First-principles data

[r²SCAN+rVV10] one adsorbed Os atom on an Rh(100) substrate (remark: this method missed its lab check on metal adatoms; the program warned about an electronic state): adsorption energy from the free atom (negative if bound) = -6.571 eV
[HSE06 on r²SCAN geometries] amorphous In-Ga-Zn oxide (In:Ga:Zn = 2:3:1), Ga atom (bonded to 5 O; 2.35 Å from the defect) at interstitial H (charge -1; as a hydroxyl; nearest metals Ga at 2.3 Å, In at 2.7 Å, In at 2.8 Å, In at 3.1 Å and Ga at 3.2 Å) (remark: such values missed their lab check; a learned potential made the glass; it may ionize in a larger cell; metals trap two of the electrons, and in HSE06 such forms are almost never as stable as charge +1): quadrupole coupling C_Q of ⁷¹Ga = 13.3 MHz